DFT results

| Formula | Space group | Case | Theory | Result |
|---|---|---|---|---|
| cubic GaMn2Nb | #225 | magnetic ordering: ferromagnetic | MVS | density of states N(E) averaged over approximately EF ± 0.4 eV 0.599 states/eV per atom; spin polarization near the Fermi level 5.65 %; largest atomic spin magnetic moment 3.064 μB |
| trigonal Se10Sn3V2 | #164 | - | rVV10 | magnetization M 0.15 μB/atom |